First-principles data

ωB97M-V/SMD//B3LYP-D4 gives the intermediate in the aqueous cleavage of the Si-O bond of Si(CH2Cl)(OH)2-OSiH3 (a cluster model of a low-k film or a silane's monolayer) by H3PO4 (3 further explicit waters, etchant at 1 mol/L, associative path; at this point: adduct) a Si-O Wiberg bond order (bond to the leaving group) of 0.69, an intrinsic atomic orbital charge on the central Si of 1.78 e and an intrinsic atomic orbital charge on the leaving O of -1.02 e.